Calculated properties

Within r2SCAN+rVV10, a substrate-free film of 8 cation planes cut parallel to (100) from a halite-type ZnO crystal (Fm-3m) (2×2 cell, with 4 H2O taken up on each face per 36 Å² cell) (remark: not checked against measurements; sensitive to the arrangement of H) is found to have a magnitude of the difference between its faces' vacuum levels of 0.01 eV and a change in ionisation energy from the bare film (from the bulk band edge, mean of both faces) of 0.52 eV.